Ba8RhN2 (C2/m) by r2SCAN+rVV10 => Ba 5d PDOS at EF (states/eV/Ba atom) 0.38, Rh 4d PDOS at EF (states/eV/Rh atom) 0.083, N 2p PDOS at EF (states/eV/N atom) 0.11